elpasolite Cs2NaScBr6 (Fm-3m) (element: Na, temperature: 800, vacancies: 4) was studied in PET-MAD, by classical dynamics (remark: an upper limit), where its log₁₀ D*(Na) (value or upper bound, 800 K, 4% Na vacancies, uMLIP MD) equals -7.74 cm²/s and its log₁₀ σ_Na (ionic, 800 K, 4% of Na sites vacant, universal-potential MD, value or upper limit) equals -3.97 S/cm.